ZrPd4Au3 (I4/mmm) was studied in r2SCAN meta-GGA, where its C_abs/V of a small sphere in water (400–700 nm) equals 12 μm²/μm³ and its C_abs/V of a small sphere in water (700–1350 nm) equals 4.0 μm²/μm³.
CaAs2 (Pnma) was studied in r2SCAN meta-GGA, where its shear modulus equals 32.5 GPa, its Young's modulus equals 80.0 GPa, its ν equals 0.23, its D_calc equals 4.54 g/cm3, its hydrostatic bulk modulus equals 48.4 GPa and its A^U equals 0.20.